Calculated properties

1. α-cristobalite SiO2(101) with a single-silanol density of 4.9 nm⁻², band of the symmetric C-H stretch of CH3 bonded to N (4 modes per cell) at the reacting site after the step O-SiMe3* + SiH(NMe2)3 → O-SiH(NMe2)2* + SiMe3(NMe2) (earlier: SiMe3(NMe2) binds at O-H and loses NMe2 as HNMe2), in-plane cell area of 1.6 nm²: DFT-PBEsol (remark: not checked against measurements; the product may have lower forms) infrared intensity per cell for polarization perpendicular to the surface 67 km/mol